Calculated properties

DFT (r2SCAN) predicts that In2RhCoLa6 (P-1) has a Fermi-level density of states of 0.86 per eV per atom.
DFT (r2SCAN) gives CoTi3 (I-42m) a Fermi-level density of states of 1.04 per eV per atom.
DFT (r2SCAN) gives Ni2NbB2 (Cmc21) a Fermi-level density of states of 0.51 per eV per atom.
DFT (r2SCAN) predicts that Ti2NbSe4 (C2/m) has a Fermi-level density of states of 0.38 per eV per atom.